Relaxed structures from a DFT study of interstitial C near the interface of SiO2 on the polar faces of 4H-SiC (model 3)

They can include metastable forms and reference structures, such as a clean host or a free molecule. Learned potentials proposed many of the starting structures, and made any amorphous part.

A periodic cell (C183H16O124Si238, charge +1, net moment 1 μB), relaxed in HSE06:
561
Lattice="10.6704 11.089 0 -11.524 11.089 0 -0.2774 0.1456 26.3739" pbc="T T T"
C 4.124 4.5 0.606
C 3.27 7.494 0.597
C 3.686 15.585 0.629
C 2.846 18.57 0.598
C -0.97 3.016 0.737
C -5.59 9.641 0.691
C 5.506 9.655 0.688
C -3.494 11.876 0.685
C 7.606 11.884 0.675
C -6.496 12.615 0.707
C 4.597 12.618 0.715
C -1.396 14.103 0.744
C -4.385 14.856 0.684
C 6.698 14.854 0.692
C 0.037 0.055 0.755
C 1.955 2.184 0.751
C 1.153 5.223 0.751
C -1.805 5.97 0.796
C -4.79 6.708 0.777
C 6.311 6.715 0.767
C 0.331 8.175 0.801
C -2.586 8.981 0.821
C 8.51 8.98 0.824
C -8.686 10.412 0.84
C 2.407 10.416 0.842
C -0.393 11.146 0.76
C 1.527 13.274 0.762
C 0.723 16.311 0.76
C -2.23 17.058 0.807
C -0.095 19.262 0.802
Si -7.811 13.843 1.237
Si 0.725 3.5 1.342
Si -2.255 4.244 1.325
Si 2.865 5.744 1.266
Si -6.09 7.939 1.314
Si 5.01 7.948 1.304
Si -6.911 10.884 1.287
Si 4.182 10.889 1.292
Si -1.756 12.355 1.286
Si 9.344 12.356 1.282
Si -4.788 13.118 1.315
Si 6.306 13.117 1.319
Si 3.282 13.841 1.254
Si -2.676 15.334 1.333
Si -5.675 16.074 1.306
Si 5.414 16.071 1.32
Si 2.433 16.83 1.281
Si -0.108 6.458 1.372
Si -3.073 7.205 1.354
Si 2.025 8.664 1.383
Si -0.871 9.448 1.415
Si -3.924 10.181 1.376
Si 7.175 10.188 1.37
Si 0.296 14.588 1.351
Si -0.535 17.547 1.379
Si -3.497 18.296 1.359
Si 1.601 19.748 1.379
Si -1.297 20.537 1.414
Si -9.899 11.635 1.627
Si 1.194 11.636 1.632
C 0.745 3.499 3.233
C -2.247 4.237 3.219
C 2.883 5.732 3.178
C -3.084 7.216 3.237
C -6.092 7.941 3.208
C 5.007 7.944 3.201
C -3.934 10.162 3.247
C 7.164 10.164 3.243
C -6.931 10.888 3.202
C 4.164 10.889 3.205
C -1.798 12.365 3.208
C 9.3 12.366 3.204
C -4.799 13.112 3.204
C 6.297 13.11 3.206
C 3.291 13.85 3.177
C -7.804 13.852 3.166
C 0.317 14.588 3.241
C -2.672 15.327 3.225
C -5.667 16.07 3.196
C 5.427 16.069 3.206
C 2.453 16.821 3.19
C -3.511 18.306 3.24
C -0.101 6.459 3.255
C 2.036 8.667 3.267
C -0.924 9.426 3.29
C -0.527 17.55 3.261
C 1.611 19.755 3.266
C -1.349 20.516 3.29
C -9.912 11.633 3.416
C 1.184 11.633 3.422
Si 2.456 4.002 3.826
Si -3.525 5.475 3.839
Si 4.581 6.217 3.829
Si 6.72 8.434 3.849
Si -5.227 11.388 3.847
Si 5.871 11.387 3.848
Si -3.089 13.599 3.84
Si 8.01 13.598 3.837
Si -6.091 14.346 3.818
Si 5.006 14.344 3.824
Si 2.027 15.091 3.835
Si -3.951 16.565 3.84
Si 4.152 17.305 3.838
Si 0.308 1.794 3.907
Si -0.536 4.736 3.859
Si 1.608 6.944 3.869
Si -1.375 7.696 3.879
Si -4.378 8.432 3.851
Si -7.358 9.17 3.864
Si 3.74 9.17 3.861
Si 0.764 9.886 3.948
Si -2.222 10.653 3.875
Si 8.877 10.654 3.874
Si -8.181 12.139 3.885
Si 2.914 12.137 3.89
Si -0.12 12.883 3.911
Si -0.962 15.826 3.866
Si 1.18 18.035 3.876
Si -1.801 18.787 3.883
Si 0.339 20.976 3.947
C 2.46 4 5.73
C -3.523 5.474 5.734
C 4.584 6.216 5.726
C -4.38 8.428 5.744
C 6.718 8.428 5.742
C -5.227 11.384 5.741
C 5.872 11.382 5.741
C -3.091 13.601 5.738
C 8.007 13.6 5.735
C -6.085 14.345 5.719
C 5.012 14.343 5.723
C 2.032 15.09 5.738
C -3.949 16.564 5.736
C 4.156 17.305 5.733
C 0.317 1.788 5.786
C -0.528 4.738 5.752
C 1.609 6.95 5.761
C -1.381 7.694 5.769
C -7.361 9.174 5.758
C 3.737 9.173 5.756
C 0.757 9.9 5.82
C -2.232 10.648 5.766
C 8.866 10.647 5.765
C -8.197 12.135 5.771
C 2.899 12.134 5.776
C -0.11 12.877 5.79
C -0.955 15.829 5.759
C 1.181 18.041 5.768
C -1.807 18.785 5.773
C 0.332 20.99 5.819
Si -4.804 13.11 6.347
Si 6.294 13.11 6.346
Si -5.661 16.072 6.345
Si 5.435 16.071 6.346
Si 0.756 3.513 6.38
Si -2.236 4.242 6.352
Si 2.886 5.719 6.368
Si -0.098 6.462 6.38
Si -3.093 7.198 6.361
Si -6.087 7.936 6.369
Si 5.012 7.935 6.365
Si 2.039 8.667 6.402
Si -0.958 9.414 6.406
Si -3.946 10.149 6.366
Si 7.155 10.148 6.367
Si -6.929 10.894 6.38
Si 4.17 10.893 6.378
Si -9.915 11.642 6.401
Si 1.181 11.642 6.4
Si -1.815 12.374 6.38
Si 9.284 12.373 6.38
Si -7.785 13.862 6.365
Si 3.311 13.862 6.367
Si 0.327 14.603 6.385
Si -2.663 15.332 6.356
Si 2.457 16.81 6.376
Si -0.525 17.554 6.389
Si -3.519 18.289 6.364
Si 1.612 19.759 6.409
Si -1.383 20.504 6.41
C -2.228 4.245 8.234
C -3.088 7.199 8.244
C -4.806 13.105 8.232
C 6.291 13.105 8.229
C -7.793 13.86 8.247
C -2.654 15.336 8.239
C -5.664 16.073 8.232
C 5.432 16.071 8.232
C -3.512 18.291 8.248
C 0.76 3.512 8.27
C 2.88 5.721 8.26
C -0.093 6.471 8.271
C -6.091 7.933 8.257
C 5.008 7.931 8.255
C 2.033 8.671 8.292
C -0.957 9.418 8.299
C -3.945 10.141 8.255
C 7.155 10.138 8.255
C -6.938 10.891 8.263
C 4.162 10.89 8.261
C -9.921 11.643 8.296
C 1.175 11.642 8.296
C -1.811 12.369 8.257
C 9.287 12.367 8.256
C 3.303 13.86 8.25
C 0.331 14.601 8.276
C 2.452 16.812 8.267
C -0.519 17.563 8.28
C 1.606 19.764 8.298
C -1.381 20.508 8.301
Si -4.371 14.84 8.828
Si 6.727 14.84 8.827
Si 2.039 2.281 8.914
Si -0.952 3.001 8.867
Si 4.15 4.486 8.88
Si 1.179 5.236 8.903
Si -1.801 5.976 8.869
Si -4.794 6.71 8.858
Si 6.307 6.71 8.859
Si 3.306 7.433 8.908
Si 0.326 8.19 8.927
Si -2.664 8.911 8.903
Si -5.658 9.656 8.878
Si 5.445 9.655 8.875
Si -8.643 10.402 8.914
Si 2.457 10.399 8.899
Si -0.54 11.147 8.917
Si 10.561 11.146 8.926
Si -3.517 11.87 8.859
Si 7.58 11.869 8.855
Si -6.523 12.624 8.867
Si 4.575 12.624 8.863
Si 1.61 13.372 8.911
Si -1.38 14.091 8.871
Si 3.722 15.577 8.881
Si 0.75 16.327 8.911
Si -2.227 17.068 8.876
Si 2.876 18.528 8.917
Si -0.099 19.285 8.942
Si -3.082 20.003 8.915
C -0.952 2.99 10.746
C -3.939 3.753 10.69
C -4.787 6.712 10.735
C -3.519 11.858 10.737
C 7.573 11.856 10.727
C 4.562 12.622 10.748
C -4.366 14.842 10.691
C -5.209 17.803 10.737
C -0.118 0.065 10.837
C 4.141 4.487 10.774
C 1.173 5.24 10.803
C -1.783 5.981 10.755
C 3.298 7.427 10.821
C 0.33 8.205 10.849
C -2.659 8.898 10.813
C -5.661 9.649 10.763
C 5.44 9.648 10.761
C -8.646 10.407 10.809
C 2.454 10.402 10.797
C -0.548 11.153 10.833
C -6.533 12.622 10.751
C -9.482 13.378 10.822
C 1.613 13.376 10.827
C -1.379 14.079 10.754
C 3.712 15.577 10.775
C 0.744 16.327 10.814
C -2.209 17.072 10.76
C 2.866 18.523 10.825
C -3.071 19.992 10.828
C -0.093 19.3 10.862
Si -2.22 4.243 11.297
Si -5.228 4.983 11.291
Si -4.806 13.11 11.274
Si 6.293 13.109 11.268
Si -2.651 15.337 11.297
Si -5.654 16.073 11.291
Si 0.734 3.514 11.402
Si -0.092 6.471 11.447
Si -3.084 7.151 11.417
Si -6.08 7.917 11.38
Si 5.022 7.917 11.376
Si 2.049 8.689 11.447
Si -3.953 10.137 11.373
Si 7.153 10.137 11.375
Si -6.931 10.892 11.386
Si 4.172 10.89 11.373
Si -9.922 11.65 11.433
Si 1.177 11.644 11.4
Si -1.858 12.387 11.43
Si 9.236 12.381 11.418
Si 0.303 14.603 11.411
Si -3.504 18.247 11.426
Si 2.867 5.697 11.464
Si -9.051 8.7 11.488
Si -0.971 9.428 11.458
Si -7.767 13.867 11.461
Si 3.332 13.869 11.456
Si 2.442 16.796 11.463
Si -0.517 17.57 11.455
Si -1.378 20.528 11.509
C -2.193 4.257 13.12
C -4.809 13.088 13.084
C 6.283 13.087 13.078
C -2.623 15.348 13.118
C -5.673 16.081 13.105
C 5.422 16.076 13.106
C -3.966 10.111 13.247
C 7.136 10.112 13.249
C 0.704 3.525 13.283
C -3.082 7.102 13.341
C -6.074 7.882 13.254
C 5.022 7.884 13.25
C -6.91 10.887 13.271
C 4.186 10.885 13.263
C -9.923 11.686 13.316
C 1.181 11.668 13.305
C 9.178 12.395 13.345
C 0.275 14.605 13.305
C 2.86 5.68 13.427
C -0.067 6.489 13.37
C -9.019 8.73 13.424
C 2.084 8.715 13.407
C -0.983 9.449 13.418
C -1.901 12.402 13.383
C -7.73 13.875 13.44
C 3.358 13.875 13.443
C 2.436 16.779 13.417
C -0.491 17.584 13.373
C -3.502 18.199 13.353
C -1.374 20.556 13.471
Si 0.233 1.803 13.834
Si -2.819 2.657 13.842
Si 4.63 6.141 13.848
Si -4.364 8.35 13.825
Si 6.737 8.355 13.827
Si -5.205 11.427 13.765
Si 5.9 11.425 13.756
Si -0.591 4.761 13.882
Si -3.569 5.262 13.86
Si 3.864 9.165 13.947
Si 0.759 9.954 13.858
Si -8.168 12.117 13.911
Si 2.937 12.114 13.884
Si -0.169 12.882 13.857
Si -3.252 13.758 13.853
Si -5.88 14.396 13.872
Si 5.222 14.393 13.873
Si -1.024 15.865 13.873
Si -3.995 16.36 13.862
Si 4.204 17.23 13.853
Si 2.385 3.914 14.028
Si 1.643 6.987 14.024
Si -1.401 7.669 13.981
Si -7.243 9.164 13.957
Si -2.343 10.667 13.977
Si 8.772 10.667 13.988
Si 1.963 15.036 14.014
Si 1.219 18.097 14.029
Si -1.814 18.78 14.004
Si -10.294 10.003 14.061
C -3.939 3.731 15.085
C -4.369 14.831 15.087
O 0.078 1.89 15.444
O -4.384 8.243 15.448
O -5.058 11.646 15.38
O 6.003 11.642 15.373
O -0.898 4.852 15.514
O 4.857 5.945 15.456
H -1.411 7.683 15.463
O 6.692 8.256 15.451
O -8.106 11.936 15.532
O 2.993 11.929 15.522
O -0.108 12.831 15.494
O -1.347 15.945 15.499
O 4.42 17.008 15.462
H -1.834 18.748 15.486
O -6.859 9.133 15.585
O 4.21 9.148 15.584
O -2.633 10.664 15.614
O 8.441 10.685 15.62
O 2.046 3.645 15.658
O 1.772 7.248 15.658
O -10.09 10.257 15.704
O 1.627 14.825 15.656
O 1.339 18.289 15.666
C 0.78 10.255 16.018
H -3.934 3.725 16.169
H -4.371 14.829 16.172
Si -3.981 11.087 16.444
Si 7.094 11.101 16.438
Si 1.01 2.663 16.506
Si -5.538 8.726 16.476
Si 5.541 8.741 16.475
Si 0.641 13.838 16.522
Si -9.134 11.268 16.586
O -0.012 9.705 16.672
Si 2.161 11.525 16.802
Si -0.581 4.906 17.099
Si 4.712 6.042 17.051
Si -1.04 16.007 17.082
Si 4.284 17.116 17.061
Si 1.874 6.772 17.209
Si 1.435 17.851 17.222
O -4.788 9.932 17.259
O 6.282 9.948 17.259
O -9.828 12.55 17.319
O -0.48 14.527 17.445
O 0.015 3.458 17.502
O 0.59 5.908 17.471
O 3.173 5.873 17.454
O -5.864 7.508 17.483
O 5.2 7.531 17.487
O -3.583 12.256 17.463
O 7.447 12.284 17.455
O 1.479 12.817 17.466
O 0.169 16.947 17.483
O 2.75 16.972 17.481
O -8.388 10.545 17.807
O -6.019 15.945 17.775
O 5.061 15.914 17.79
O 2.892 10.695 17.93
O -1.747 5.512 18.049
O -2.206 16.618 18.021
O 1.859 7.886 18.382
O 1.394 18.939 18.413
Si -3.906 12.747 18.949
Si 7.178 12.736 18.96
O -4.485 14.253 18.957
O 6.632 14.255 19.009
Si -5.79 15.18 19.178
Si 5.327 15.188 19.209
O -0.534 7.668 19.428
Si -8.516 10.545 19.421
O -1.003 18.744 19.433
Si -1.445 6.307 19.461
Si 2.653 10.561 19.545
Si -1.886 17.372 19.453
O -7.048 14.261 19.608
Si 0.964 8.236 19.706
O -4.977 11.769 19.679
O 6.099 11.772 19.705
O 8.586 12.626 19.749
O 4.083 14.262 19.684
Si 0.495 19.314 19.723
O -9.933 9.834 19.832
O 1.208 9.854 19.81
O -2.518 12.709 19.781
O -7.261 9.636 19.913
O -2.893 6.754 19.994
O 3.87 9.604 19.993
O -3.328 17.772 20.031
O -8.465 12.042 20.052
O 2.673 12.038 20.197
O -5.057 5.242 20.305
O -5.518 16.296 20.308
O -1.093 16.263 20.343
O -0.677 5.23 20.407
O -5.218 7.889 20.488
O 5.913 7.855 20.554
Si -7.675 13.279 20.746
Si -4.299 6.592 20.763
Si 3.478 13.296 20.846
Si -4.73 17.613 20.802
Si -6.315 8.951 21.029
O 1.44 7.662 21.15
Si 4.834 8.924 21.102
O 0.951 18.722 21.17
Si -5.238 11.7 21.289
Si 5.896 11.695 21.325
Si 8.687 12.719 21.354
Si -2.47 12.798 21.389
O -5.505 10.171 21.739
O -6.496 12.637 21.651
O 4.664 12.648 21.734
O -8.591 14.161 21.734
O -1.567 3.116 21.751
Si -0.721 4.474 21.833
O 5.637 10.164 21.78
O 2.552 14.163 21.824
O -2.104 14.296 21.82
Si -1.152 15.594 21.812
O -7.272 8.143 22.038
O 9.719 11.665 21.99
O -1.405 11.77 22.02
O 7.232 12.325 21.971
O -3.923 12.351 21.97
O 2.819 5.717 22.101
O 3.868 8.129 22.106
O 2.376 16.801 22.107
O -3.968 6.419 22.338
Si 2.507 7.291 22.315
Si 2.058 18.379 22.302
O 0.285 15.225 22.418
O -4.407 17.393 22.374
O 0.723 4.18 22.459
Si 2.325 4.269 22.625
Si 1.875 15.365 22.653
O -1.511 5.428 22.841
O -1.846 16.676 22.77
O 8.791 9.576 23.28
O -2.357 9.671 23.282
Si -2.869 6.005 23.435
Si 9.515 11.015 23.45
Si -3.251 17.039 23.436
Si -1.603 11.091 23.466
O 2.025 7.621 23.861
O 1.617 18.686 23.866
O -11.216 11.032 24.128
O -0.133 11.057 24.131
O 2.75 4.188 24.2
O 2.241 15.308 24.242
O -2.376 7.295 24.254
O -2.922 18.321 24.338
Si -3.012 8.741 24.432
Si -3.463 19.809 24.442
O -3.468 5.019 24.535
O 6.452 8.673 24.524
O 8.588 11.865 24.452
O -2.504 11.958 24.48
O -3.67 15.904 24.478
O -4.613 8.588 24.56
O 4.801 15.125 24.649
O -6.203 15.303 24.611
O -7.107 9.083 24.699
O 3.958 9.137 24.708
O -5.112 11.063 24.678
O 5.93 11.156 24.694
O -4.473 13.482 24.692
O 6.808 13.565 24.67
O 4.067 6.43 24.772
O 3.668 17.47 24.781
Si 3.935 4.845 25.113
Si -7.908 7.712 25.063
Si 3.167 7.756 25.064
Si 3.475 15.893 25.138
Si -5.689 9.645 25.214
Si 5.381 9.71 25.207
Si -3.943 12.072 25.209
Si 7.173 12.099 25.194
Si -4.75 14.96 25.204
Si 6.303 14.971 25.216
Si -10.698 11.485 25.577
Si 0.393 11.492 25.583
O 1.364 1.967 25.727
O 0.939 13.059 25.737
O -2.534 9.415 25.813
O 8.559 9.393 25.814
O -9.35 10.555 25.807
O 1.737 10.556 25.809
H -1.213 3.183 26.013
H 0.819 5.361 26.027
H 6.054 6.866 26.047
H -6.763 12.742 25.983
H 4.323 12.748 25.991
H -1.639 14.274 26.021
H 0.394 16.449 26.037
H -2.052 6.136 26.08
H -5.049 6.85 26.058
H 0.053 8.334 26.079
H -2.477 17.221 26.092
H -0.374 19.418 26.079
